## InGaZnO4 (space group R3m) doped with 1.4×10²¹ cm⁻³ Mn on 11.1% of the In sites, Ga and Zn ordered into separate layers, periodic impurities in the neutral charge state, lattice vectors from r2SCAN before doping, SOC off
r2SCAN results
remark: not checked against measurements
total magnetic moment per dopant: 4 Bohr magnetons
magnetisation projected onto the Mn atom: 3.79 Bohr magnetons
magnetic moment on the atoms neighboring Mn: 0.01 Bohr magnetons

## Nb_Ge-doped rutile-type GeO2 (P42/mnm) at 2.08% Ge-site occupancy (7.5×10^20 cm^-3), periodically repeated neutral dopants, lattice constants fixed at the undoped r2SCAN values, no SOC
TASK on r²SCAN geometries results
remark: not checked against measurements
total magnetic moment per dopant: 1 Bohr magnetons
magnetisation projected onto the Nb atom: 0.82 Bohr magnetons
magnetic moment on the atoms neighboring Nb: -0.12 Bohr magnetons

## β-Ga2O3 (C2/m) with Ta on 8.33% of the Ga sites (3.2×10²¹ cm⁻³), periodic array of neutral dopants, site beside 6 O, at the undoped r2SCAN lattice, site symmetry m, no spin-orbit coupling
LAK on r²SCAN geometries results
remark: not checked against measurements; dopant states pin the Fermi level, so the carrier count is an estimate
total magnetic moment per dopant: 1.34 Bohr magnetons
magnetisation projected onto the Ta atom: 0.95 Bohr magnetons
magnetic moment on the atoms neighboring Ta: 0.02 Bohr magnetons

## 2H-MoS2 (space group P63/mmc) with Cl replacing 1.56% of the S atoms (5.8×10²⁰ cm⁻³), bulk layered host, neutral dopants in periodic supercell geometry, lattice held at undoped r2SCAN+rVV10 values, site sym. m, w/o SOC
r²SCAN on r²SCAN+rVV10 geometries results
remark: not checked against measurements; another form is close in energy, and other methods may prefer it
total magnetic moment per dopant: 1 Bohr magnetons
magnetisation projected onto the Cl atom: 0.07 Bohr magnetons
magnetic moment on the atoms neighboring Cl: 0.83 Bohr magnetons

## P-4m2 phase of Si3Ge with cadmium substituted for 2.08% of its silicon atoms (7.5×10²⁰ dopants per cm³), ordered alloy, periodic neutral dopants, site beside 2 Si and 2 Ge, undoped r2SCAN lattice, site symmetry mm2, no SOC
LAK on r²SCAN geometries results
remark: not checked against measurements; another form is close in energy, and other methods may prefer it; its carriers are neither clearly free nor bound
total magnetic moment per dopant: 1.74 Bohr magnetons
magnetisation projected onto the Cd atom: 0.15 Bohr magnetons
magnetic moment on the atoms neighboring Cd: 0.43 Bohr magnetons

## InGaZnO4 (R3m) with Pb on 6.25% of the Ga sites (7.7×10²⁰ cm⁻³), crystal with Ga and Zn in separate layers, periodic array of neutral dopants, at the undoped r2SCAN lattice, no spin-orbit coupling
r2SCAN results
remark: not checked against measurements; its carriers are neither clearly free nor bound
total magnetic moment per dopant: 0.93 Bohr magnetons
magnetisation projected onto the Pb atom: 0.24 Bohr magnetons
magnetic moment on the atoms neighboring Pb: 0.49 Bohr magnetons

## diamond-structure Si (Fd-3m) in which N replaces 0.463% of the atoms (N_N = 2.3×10²⁰ cm⁻³), neutral dopants in a periodic supercell, lattice constants fixed at the undoped r2SCAN values, 3m site symmetry, without SOC
r2SCAN results
remark: not checked against measurements; another form is close in energy, and other methods may prefer it
total magnetic moment per dopant: 1 Bohr magnetons
magnetisation projected onto the N atom: 0.05 Bohr magnetons
magnetic moment on the atoms neighboring N: 0.23 Bohr magnetons

## W-doped MgZnO2 (Pmc2₁), 6.25% W_Mg, 1.3×10²¹ cm⁻³, ordered-alloy crystal, periodically repeated neutral dopant, fixed undoped r2SCAN cell, mirror-only (m) site, no spin–orbit coupling
r2SCAN results
remark: not checked against measurements; another form is close in energy, and other methods may prefer it
total magnetic moment per dopant: 2 Bohr magnetons
magnetisation projected onto the W atom: 1.46 Bohr magnetons
magnetic moment on the atoms neighboring W: 0.22 Bohr magnetons

## bulk ZnO (P63mc) in which titanium occupies 6.25% of the zinc positions (impurity density 2.6×10²¹ cm⁻³), neutral dopants repeated periodically, r2SCAN lattice constants of the undoped host, site symmetry m (Cs), SOC neglected
LAK on r²SCAN geometries results
remark: not checked against measurements; another form is close in energy, and other methods may prefer it
total magnetic moment per dopant: 1.02 Bohr magnetons
magnetisation projected onto the Ti atom: 0.88 Bohr magnetons
magnetic moment on the atoms neighboring Ti: 0.01 Bohr magnetons

## α-Ga2O3 (R-3c) with W on 6.25% of the Ga sites (2.6×10²¹ cm⁻³), periodic array of neutral dopants, at the undoped r2SCAN lattice, no spin-orbit coupling
TASK on r²SCAN geometries results
remark: not checked against measurements
total magnetic moment per dopant: 3 Bohr magnetons
magnetisation projected onto the W atom: 2.40 Bohr magnetons
magnetic moment on the atoms neighboring W: 0.02 Bohr magnetons

## cubic ZnS:In (F-43m) with In_Zn on 1.56% of Zn sites, 4.0×10²⁰ cm⁻³, periodically repeated neutral dopants, lattice constants fixed at the undoped r2SCAN values, no SOC
TASK on r²SCAN geometries results
remark: not checked against measurements
total magnetic moment per dopant: 1 Bohr magnetons
magnetisation projected onto the In atom: 0.21 Bohr magnetons
magnetic moment on the atoms neighboring In: 0.36 Bohr magnetons

## diamond (space group Fd-3m) doped with 3.12 at.% substitutional indium on carbon sites (5.5×10²¹ atoms/cm³), neutral dopant in a -43m configuration, repeated periodically, cell clamped at the dopant-free r2SCAN lattice
r2SCAN results
remark: not checked against measurements; the moment in the relaxation may come from a coarse k-mesh
total magnetic moment per dopant: 0.82 Bohr magnetons